Simulation summary

compound & case & method & remark & result \\
\hline
amorphous Al2O3 with 7.2 OH per nm² & C atom (bonded to 2 C and Si) of intact adsorbed SiPh(OMe)3, coverage 0.45 per nm² & HSE06 ΔSCF on r2SCAN+rVV10 geometries & its lab check passed, but had no case like this; one small patch, and a learned potential made the glass; the surface is metastable, as it has a lower form & binding energy E$_b$ of the carbon 1s level with respect to the vacuum level of the surface without adsorbates (calibrated to one measured line) 289.87 eV \\
low-cristobalite SiO$_2$ (101) facet carrying trimethylsilyloxy groups at 2.4/nm² and OH at 2.4/nm² & C atom (in a molecule with no bond to the surface; bonded to 2 H and 2 C) of intact adsorbed Si(nPr)(OMe)3, coverage = 0.61/nm2 & r2SCAN ΔSCF on r2SCAN+rVV10 geometries & its lab check passed, but had no case like this; one of several forms of this termination & binding energy E$_b$ of the carbon 1s level with respect to the vacuum level of the surface without adsorbates (calibrated to one measured line) 290.22 eV \\
bare TiO$_2$ anatase (101) surface & C atom (bonded to H and 2 C; one of 4 alike) of intact adsorbed benzotriazole, coverage = 0.86/nm2 & r2SCAN ΔSCF on r2SCAN+rVV10 geometries & its lab check passed, but had no case like this & binding energy E$_b$ of the carbon 1s level with respect to the vacuum level of the surface without adsorbates (calibrated to one measured line) 290.45 eV \\
bare (11$\bar{2}$0) face of 4H-SiC & C atom (in CH3; bonded to 3 H, and to Si of the surface) of reacted GaMe3 (split into C2H6Ga (on C) and CH3 (on Si)), coverage = 0.93/nm2 & HSE06 ΔSCF on r2SCAN+rVV10 geometries & its lab check passed, but had no case like this; other products may be lower & binding energy E$_b$ of the carbon 1s level with respect to the vacuum level of the surface without adsorbates (calibrated to one measured line) 288.71 eV; ΔE$_B$(C 1s) relative to the substrate line 0.81 eV \\
bare GaAs (110) substrate & C atom (bonded to H, O and 2 C) of intact adsorbed iPrOH, coverage = 0.74/nm2 & HSE06 ΔSCF on r2SCAN+rVV10 geometries & its lab check passed, but had no case like this & binding energy E$_b$ of the carbon 1s level with respect to the vacuum level of the surface without adsorbates (calibrated to one measured line) 292.06 eV \\
clean W(110) surface & C atom (in C2H4; bonded to 2 H and C, and to 2 W of the surface) of the adsorbed product of the step Et* → CH2=CH2* + H* (earlier: Et is adsorbed alone), coverage = 0.88/nm2 & r2SCAN ΔSCF on r2SCAN+rVV10 geometries & its lab check passed, but had no case like this; the product may have lower forms & C 1s BE (vs. E$_F$, one-point calibration to experiment) 284.13 eV \\
Ru(0001)-(2×2) with 0.25 ML of O in hcp sites & C atom (in C2H5; bonded to 2 H and C, and to 2 Ru of the surface) of reacted ZnEt2 (split into C2H5Zn (on Ru) and C2H5 (on Ru)), coverage = 0.57/nm2 & RPBE ΔSCF on r2SCAN+rVV10 geometries & its lab check passed, but had no case like this; other products may be lower & C 1s BE (vs. E$_F$, one-point calibration to experiment) 283.84 eV \\
Mo(110) with one threefold-site O atom per two top-layer Mo atoms (2×1 periodicity) & C atom (in CH3; bonded to 3 H, and to 2 Mo of the surface) of reacted Hf(MeCp)2Me(OMe) (split into C13H17HfO (on Mo and O) and CH3 (on Mo)), coverage = 0.55/nm2 & PBEsol ΔSCF on r2SCAN+rVV10 geometries & its lab check passed, but had no case like this; other products may be lower & C 1s BE (vs. E$_F$, one-point calibration to experiment) 283.60 eV \\
clean Si(100)-p(2×2) with buckled dimers & C atom (bonded to 2 H, N and C) of intact adsorbed EtNH2, coverage = 0.85/nm2 & PBEsol ΔSCF on r2SCAN+rVV10 geometries & - & binding energy E$_b$ of the carbon 1s level with respect to the vacuum level of the surface without adsorbates (calibrated to one measured line) 291.58 eV \\
NH/TiN(111) (1 ML, bulk-continuation N sites) & C atom (in C4H13N2Si; bonded to 3 H and N; one of 4 alike) of the adsorbed product of the step N-H* + SiH(NMe2)3 → N-SiH(NMe2)2* + HNMe2, coverage = 1.08/nm2 & PBEsol ΔSCF on r2SCAN+rVV10 geometries & its lab check passed, but had no case like this; an idealized termination; the product may have lower forms; the hole is probably overscreened in this small cell & C 1s BE (vs. E$_F$, one-point calibration to experiment) 286.83 eV \\
clean m-HfO$_2$($\bar{1}$11) & C atom (bonded to 3 F and C) of intact adsorbed CF3COOH, coverage = 0.76/nm2 & HSE06 ΔSCF on r2SCAN+rVV10 geometries & its lab check passed, but had no case like this; at best metastable, as a reacted form is lower; a bond of the surface opens & binding energy E$_b$ of the carbon 1s level with respect to the vacuum level of the surface without adsorbates (calibrated to one measured line) 297.28 eV \\
a-Si$_2$N$_2$O with 1.7 NH$_2$/nm², 3.4 OH/nm² and 3.4 NH/nm² & C atom (bonded to O and 2 C) of intact adsorbed hexafluoroacetylacetone (enol), coverage = 0.85/nm2 & r2SCAN ΔSCF on r2SCAN+rVV10 geometries & its lab check passed, but had no case like this; one small patch, and a learned potential made the glass; the surface is metastable, as it has a lower form; at best metastable, as a reacted form is lower & binding energy E$_b$ of the carbon 1s level with respect to the vacuum level of the surface without adsorbates (calibrated to one measured line) 292.06 eV \\
bare MgO (100) substrate & C atom (bonded to H, O and 2 C) of intact adsorbed iPrOH, coverage = 0.71/nm2 & HSE06 ΔSCF on r2SCAN+rVV10 geometries & - & binding energy E$_b$ of the carbon 1s level with respect to the vacuum level of the surface without adsorbates (calibrated to one measured line) 291.36 eV \\
hydroxylated monoclinic ZrO$_2$($\bar{1}$11) surface (4.5 bridging OH/nm²) & C atom (bonded to H, 2 C and Hf; one of 8 alike) of intact adsorbed Hf(MeCp)2Me(OMe), coverage = 0.75/nm2 & r2SCAN ΔSCF on r2SCAN+rVV10 geometries & its lab check passed, but had no case like this & binding energy E$_b$ of the carbon 1s level with respect to the vacuum level of the surface without adsorbates (calibrated to one measured line) 289.13 eV \\
Ir(111)-(2×2) with 0.25 ML of O in fcc sites & C atom (in C4CrO4; bonded to O and Cr; one of 3 alike) of reacted Cr(CO)6 (split into C4CrO4 (on Ir), CO2 (with O from the slab, with no bond to the surface) and CO (on Ir)), coverage = 0.98/nm2 & RPBE ΔSCF on r2SCAN+rVV10 geometries & its lab check passed, but had no case like this; other products may be lower & C 1s BE (vs. E$_F$, one-point calibration to experiment) 285.51 eV \\
bare Cu(111) & C atom (in C4H10AlO; bonded to 3 H and Al) of the adsorbed product of the step AlMe2(OiPr) → AlMe(OiPr)* + Me*, coverage 1.14 per nm² & r2SCAN ΔSCF on r2SCAN+rVV10 geometries & its lab check passed, but had no case like this; the product may have lower forms; the hole is probably overscreened in this small cell & C 1s BE (vs. E$_F$, one-point calibration to experiment) 283.65 eV \\